First-principles data

ZnSe (space group F$\bar{4}$3m), Hg substituting for Zn at the (111) coherent twin boundary, ortho-twin, in the 0 charge state by r2SCAN meta-GGA → mercury Bader net charge at the nearest site to the fault plane 0.43 e, d$_{min}$(Hg–X) at the site nearest the fault plane, X = any neighboring atom 2.634 angstrom, Bader charge of Hg far from the fault 0.42 e, distance between Hg and its closest neighboring atom, far from the fault 2.632 angstrom, relaxation volume at a bulk-like site far from the fault plane 11.9 Å³
ZnO (space group P6$_3$mc), substitutional Hg solute on the Zn site at the (0001) growth fault (I1), net charge 0 e by r2SCAN meta-GGA → mercury Bader net charge at the nearest site to the fault plane 0.92 e, d$_{min}$(Hg–X) at the site nearest the fault plane, X = any neighboring atom 2.227 angstrom, Bader charge of Hg far from the fault 0.92 e, distance between Hg and its closest neighboring atom, far from the fault 2.226 angstrom, relaxation volume at a bulk-like site far from the fault plane 9.4 Å³